Formula, Symmetry, Theory, Result
In₅Rh₃La₂, "Cmc2₁, #36", DFT (r2SCAN), mean Bader basin volume (La) 22.1 Å³; mean Bader basin volume (Rh) 23.2 Å³; mean Bader basin volume (In) 21.8 Å³
half-Heusler SnCuMg, -, DFT (r2SCAN), mean Bader basin volume (Mg) 6.5 Å³; mean Bader basin volume (Cu) 21.5 Å³; mean Bader basin volume (Sn) 30.9 Å³
PdPt3In2Te6, P-3m1, r²SCAN+rVV10, mean Bader basin volume (Pd) 18.7 Å³; mean Bader basin volume (Pt) 22.4 Å³; mean Bader basin volume (In) 21.4 Å³; mean Bader basin volume (Te) 27.7 Å³
NiGdSi₂, "Cmcm, #63", DFT (r2SCAN), mean Bader basin volume (Gd) 16.6 Å³; mean Bader basin volume (Ni) 14.7 Å³; mean Bader basin volume (Si) 17.1 Å³
AlCu₃Mg₂, "P6₃/mmc, #194", DFT (r2SCAN), mean Bader basin volume (Mg) 6.1 Å³; mean Bader basin volume (Cu) 20.7 Å³; mean Bader basin volume (Al) 13.3 Å³
IrAsS, "Pmn2₁, #31", DFT (r2SCAN), mean Bader basin volume (Ir) 17.4 Å³; mean Bader basin volume (As) 16.1 Å³; mean Bader basin volume (S) 17.3 Å³
AlAu₃Sr₃, "C2/m, #12", DFT (r2SCAN), mean Bader basin volume (Sr) 21.1 Å³; mean Bader basin volume (Au) 38.4 Å³; mean Bader basin volume (Al) 13.9 Å³
La6CoIr2Au, R3, DFT (r2SCAN), mean Bader basin volume (La) 28.6 Å³; mean Bader basin volume (Co) 26.9 Å³; mean Bader basin volume (Ir) 34.9 Å³; mean Bader basin volume (Au) 36.1 Å³
PtIrWV, "Pmmm, #47", DFT (r2SCAN), mean Bader basin volume (V) 9.1 Å³; mean Bader basin volume (W) 13.9 Å³; mean Bader basin volume (Ir) 17.3 Å³; mean Bader basin volume (Pt) 17.4 Å³
GaTi₆C₄, "Cmcm, #63", DFT (r2SCAN), mean Bader basin volume (Ti) 9.3 Å³; mean Bader basin volume (Ga) 22.4 Å³; mean Bader basin volume (C) 13.3 Å³
KHC4O4F2, Pbcm, r²SCAN+rVV10, mean Bader basin volume (K) 19.5 Å³; mean Bader basin volume (H) 1.1 Å³; mean Bader basin volume (C) 6.4 Å³; mean Bader basin volume (O) 16.4 Å³; mean Bader basin volume (F) 14.0 Å³
LaPdPt4, P-6m2, DFT (r2SCAN), mean Bader basin volume (La) 20.1 Å³; mean Bader basin volume (Pd) 15.8 Å³; mean Bader basin volume (Pt) 18.9 Å³
Ca8SnBi5, I-4, r²SCAN+rVV10, mean Bader basin volume (Ca) 15.9 Å³; mean Bader basin volume (Sn) 51.6 Å³; mean Bader basin volume (Bi) 52.8 Å³
MnZrC, "P6̄2m, #189", DFT (r2SCAN), mean Bader basin volume (Zr) 12.5 Å³; mean Bader basin volume (Mn) 11.6 Å³; mean Bader basin volume (C) 12.7 Å³
Zn₂Pd₈Se, "P4/mmm, #123", DFT (r2SCAN), mean Bader basin volume (Pd) 16.1 Å³; mean Bader basin volume (Zn) 11.3 Å³; mean Bader basin volume (Se) 16.4 Å³
Ga₂Ag₅Ba, "Immm, #71", DFT (r2SCAN), mean Bader basin volume (Ba) 26.8 Å³; mean Bader basin volume (Ag) 21.7 Å³; mean Bader basin volume (Ga) 18.1 Å³